First-principles data

Compound & Symmetry & Case & Method & Result \\
\hline
trigonal vanadium technetium chloride (VTcCl₆) & P312 & transition: Néel & r²SCAN linear response, mean field & mean-field Néel temperature T_N from linear-response theory 307 K \\
BaCu2O4 & Fmmm & - & DFT (r2SCAN) & volume 16 Å³ per atom \\